Computed values

AgAu$_2$In$_2$Sn (P-4m2), Bi$_\text{Sn}$, 1/4 substitution
functional: vdW-DF2
DOS within ~0.4 eV of E$_F$: 0.354 states/eV per atom

CSi$_{13}$ (Imm2), neutral v$_\text{Si}$ (site 4 of 7), in the carbon-rich limit, using a cell of 28 atoms
functional: r2SCAN
formation energy E$_f$: 3.58 eV

NbTaVW$_9$ (Imm2)
functional: PBEsol
DOS within ~0.4 eV of E$_F$: 0.431 states/eV per atom
Hill shear modulus: 130.5 GPa
VRH Young's modulus: 340.8 GPa
highest zone-center phonon frequency of the computed cell: 276.0 cm-1
mixing enthalpy with respect to Immm NbV$_2$W$_9$ and Immm Ta$_2$NbW$_9$: 3.801 meV atom⁻¹
Poisson's ratio (Hill): 0.305

Ca$_4$Ir(001) surface (I4$_1$/amd), film 8.1 angstroms in thickness
functional: PET-MAD-S 1.6 (machine-learned potential)
surface energy: 0.56 J m⁻²

Mg2Pd8Zn (Cmmm)
functional: r2SCAN
DOS within ~0.4 eV of E$_F$: 0.689 states/eV per atom

AsAuHLa(11-20) surface (P3m1), film 6.5 angstroms in thickness
functional: r2SCAN
remark: doubtful: it includes the strain energy of another functional's geometry
surface energy: 0.73 J m⁻²

AlCu$_2$Se$_2$Te(100) surface (Cmc2$_1$), film 5.9 angstroms in thickness
functional: r2SCAN
surface energy: 0.35 J m⁻²

AuCu$_2$La (Cmcm)
functional: PBEsol
DOS within ~0.4 eV of E$_F$: 0.536 states/eV per atom